DFT results

Formula, Space group, Case, Theory, Remark, Classical hole capture barrier at charge +2 from the configuration coordinate diagram [eV], "Activation barrier for capture of a hole at charge +2, Marcus model [eV]"
monoclinic HfO₂, P2₁/c, "hydrogen–tungsten defect pair (Hᵢ–W_Hf), total spin moment of 0 μB in the +3 charge state and 1 μB in the +2 charge state", DD-r2SCAN, "the pair isn't bound at some charges; the host also self-traps holes; such barriers missed their lab check, and real ones can be far lower", 1.23, 1.03